CsRbHfBr₆ (space group I4̄, #82) by r2SCAN (remark: doubtful) => bulk modulus B 12 GPa